| formula | space group | system | functional | remark | γ_surf [J/m2] |
|---|---|---|---|---|---|
| MgY2Au | P4/mmm | (110) surface, 10.4 Å film | mBEEF | doubtful: it includes the strain energy of another functional's geometry | 1.0 |
| SrIrRh₂Ga₄(101̄0) surface | R3̄m, #166 | film 6.1 angstroms in thickness | PET-MAD-S 1.6 (machine-learned potential) | - | 1.5 |
| W₅Ag(100) surface | Cmmm, #65 | film 9.1 angstroms in thickness | EAM (force field) | - | 2.0 |
| MnPt₂Sn₄(101̄1) surface | R3̄m, #166 | film 11.1 angstroms in thickness | r²SCAN | - | 0.8 |
| Cs₃RbK₂Sb₂(112̄0) surface | P3m1, #156 | film 6.1 angstroms in thickness | GGA-PBEsol | - | 0.2 |
| Ag₆TeO₆(112̄0) surface | R3̄, #148 | film 10.3 angstroms in thickness | SG4 | doubtful: it includes the strain energy of another functional's geometry | 0.6 |
| Sc₂Ir₆B(111) surface | Fm3̄m, #225 | film 18.4 angstroms in thickness | GGA-PBEsol | - | 2.7 |
| Cs₂TlSb(100) surface | Imm2, #44 | film 9.2 angstroms in thickness | r2SCAN+rVV10+SOC | doubtful: it includes the strain energy of another functional's geometry | 0.3 |
| YRhGe(110) surface | Pnma, #62 | film 7.2 angstroms in thickness | r²SCAN | - | 1.7 |
| RbNa₂AuO₂(100) surface | Pnnm, #58 | film 11.2 angstroms in thickness | r²SCAN | - | 0.6 |
| Pd₃AuIn(100) surface | Cmcm, #63 | film 9.2 angstroms in thickness | GAM | doubtful: it includes the strain energy of another functional's geometry | 0.9 |
| Cs₂WO₂F₄(010) surface | C2/m, #12 | film 9.2 angstroms in thickness | MACE-MPA-0+D3(BJ) (machine-learned potential) | - | 0.4 |